monoclinic Sr$_{2}$Ba$_{4}$C$_{9}$ in C2/m / r2SCAN / formation enthalpy -0.13 eV atom⁻¹
hexagonal YN in P6$_{3}$/mmc / r2SCANh / formation enthalpy -1.86 eV atom⁻¹ [measured: YN (fcc, Fm-3m): formation enthalpy -71.5 kcal/mol (298 K)]
Y3ScO6 in Ia-3 / r2SCAN / formation enthalpy -3.84 eV atom⁻¹
tetragonal AlAuCu$_{2}$ in I4/mmm, ISPIN = 1 / r2SCAN / formation enthalpy -0.24 eV atom⁻¹
monoclinic Ta$_{16}$Ca$_{8}$O$_{31}$ in Pm / r2SCAN / formation enthalpy -2.85 eV atom⁻¹
cubic Bi$_{2}$S$_{3}$ in Ia$\bar{3}$ / r2SCAN+rVV10 / formation enthalpy -0.39 eV atom⁻¹ [measured: Bi2S3 (orthorhombic, Pnma): formation enthalpy -143.1 kJ/mol (298 K)]
alpha-PbO2-type MnF$_{2}$ / r2SCAN+U / formation enthalpy -2.95 eV atom⁻¹ [measured: MnF2 (P42/mnm): formation enthalpy -189 kcal/mol (single crystal, 298 K)]
tetragonal Ti$_{2}$Si$_{2}$SeS in P4mm / r2SCAN / formation enthalpy -0.99 eV atom⁻¹